Calculated properties

cubic Li1 Na1 O1 in F-43m; r²SCAN; minimum optical phonon frequency ω_min at the Γ point (imaginary modes negative): 304.6 cm^-1
tetragonal Au1 Nb1 Ti1 in P4/nmm; HSE; minimum optical phonon frequency ω_min at the Γ point (imaginary modes negative): 87.77 cm^-1
trigonal La2 O3 Y1 in P-3m1, +1.2% biaxial strain in the (0001) plane; MACE-MPA-0 (machine-learned potential); minimum optical phonon frequency ω_min at the Γ point (imaginary modes negative): 96.29 cm^-1
rhombohedral Pd1 Pt2 Sb2 in R-3m, +1% uniaxial strain along [1-100]; PET-OMat-S (machine-learned potential); minimum optical phonon frequency ω_min at the Γ point (imaginary modes negative): 56.29 cm^-1
A15 tungsten, +1.2% biaxial strain in the (110) plane; EAM (force field); minimum optical phonon frequency ω_min at the Γ point (imaginary modes negative): 93.27 cm^-1
orthorhombic Cu1 F2 Li4 N1 in Immm; PET-MAD-S 1.6 (machine-learned potential); minimum optical phonon frequency ω_min at the Γ point (imaginary modes negative): -153.0 cm^-1
tetragonal B1 C1 Co2 In2 Ni4 in I4/mmm, on the lattice of Ir2Ni4In2BC; GGA-PBEsol; minimum optical phonon frequency ω_min at the Γ point (imaginary modes negative): 73.30 cm^-1
rhombohedral Al1 Sr5 in R32; MACE-MPA-0 (machine-learned potential); minimum optical phonon frequency ω_min at the Γ point (imaginary modes negative): -27.01 cm^-1
tetragonal Fe1 La1 Mn1 Pb2 in I-4m2; r²SCAN (remark: not the ground state); minimum optical phonon frequency ω_min at the Γ point (imaginary modes negative): -54.03 cm^-1
rhombohedral Mg2 O6 Sb1 Y1 in R-3; SevenNet-l3i5 (machine-learned potential); minimum optical phonon frequency ω_min at the Γ point (imaginary modes negative): 151.5 cm^-1
tetragonal Al4 Ir6 Ta1 V1 in I4/mmm, +2.4% uniaxial strain along [001]; SevenNet-0 (machine-learned potential); minimum optical phonon frequency ω_min at the Γ point (imaginary modes negative): 41.95 cm^-1
orthorhombic Cr2 V3 W7 in Immm, +3.6% biaxial strain in the (100) plane, other dimensions held; r²SCAN; minimum optical phonon frequency ω_min at the Γ point (imaginary modes negative): 105.7 cm^-1
monoclinic Ag2 Cd1 Ge1 Se2 Te2 in C2, +1.5% biaxial strain in the (100) plane, other dimensions held; r²SCAN; minimum optical phonon frequency ω_min at the Γ point (imaginary modes negative): 31.17 cm^-1
trigonal C3 Mo1 Si1 Ti1 in P3m1; GGA-PBEsol; minimum optical phonon frequency ω_min at the Γ point (imaginary modes negative): 66.05 cm^-1
cubic Ag7 Ir1 in Fm-3m; LDA; minimum optical phonon frequency ω_min at the Γ point (imaginary modes negative): 87.62 cm^-1
rhombohedral Au1 F6 Rb1 in R-3m; CAM-B3LYP; minimum optical phonon frequency ω_min at the Γ point (imaginary modes negative): -31.30 cm^-1